When monoclinic Ag1 Au1 S2 Sn1 Te1 (Cc) is calculated with PBEsol (remark: doubtful: the cell and its end members may not have kept one structure), the ΔE_mix vs. Cmc21 Ag2SnS2Te and Cmc21 Au2SnS2Te is -7.242 meV/atom.